Computed values

V₂WMo₂ [R-3m] | r2SCAN meta-GGA | resistivity temperature coefficient α at 300 K 0.39 % per K | resistivity ρ at T = 77 K 0.73 uOhm cm | 300 K resistivity of a 8 nm line along the most conductive of the three axes 17 uOhm cm | electronic mean free path λ at T = 300 K weighted by contribution to the current 13 nm | Drude relaxation time at 300 K 18 fs | κe (Wiedemann–Franz, 300 K) 100 W/mK